Simulation summary

| formula | case | theory | remark | harmonic vibrational frequency [cm^-1] |
|---|---|---|---|---|
| α-cristobalite SiO2(101) with 4.9 single silanols per nm² | band of the C-C stretch of CH bonded to two C and Ir (mixed with the scissor of CH2 bonded to two C; bend of CH bonded to two C and Ir; one mode per cell) at the reacting site after the step O-H* + Ir(MeCp)(chd) → O-Ir(chd)* + MeCpH (chd = 1,3-cyclohexadiene), 1.6 nm² cell | rev-vdW-DF2 | such values missed their lab check in r2SCAN+rVV10; the product may have lower forms | 1419 |